First-principles data

formula; symmetry; theory; remark; formation energy per atom [eV atom⁻¹]
tetragonal SrCaNb2O6; P4/mmm, tetragonal; DFT-LDA; doubtful: it includes the strain energy of another functional's geometry; -3.35
Sc2GaAlS6; Cm; DFT-LDA; -; -1.51
defect chalcopyrite CdGa2Se4; -; PW91; -; -0.66
monoclinic WMo3Se4Te4; Pm, monoclinic; DFT (PBE); doubtful: it includes the strain energy of another functional's geometry; -0.37
tetragonal Ca2AuGaO4; P4/mmm, tetragonal; RPBE; -; -1.60
tetragonal Ge3Si; P-4m2, tetragonal; PET-OMAD-S (machine-learned potential); -; 0.01
orthorhombic Ga3RuC4; Immm, orthorhombic; r2SCAN meta-GGA; -; 0.74
CsNbO3; Amm2; MACE-MPA-0+D3(BJ) (machine-learned potential); -; -2.48
GaB3SbAs3; Ima2; DFT (PBE); doubtful: it includes the strain energy of another functional's geometry; 0.21
TaW2MoS8; P3m1; optB88-vdW; -; -1.11
orthorhombic LiZnF3; Cmcm, orthorhombic; DFT (PBE); -; -2.50
orthorhombic Pt2PbSi; Pmc2_1, orthorhombic; PET-MAD-S 1.6 (machine-learned potential); -; -0.40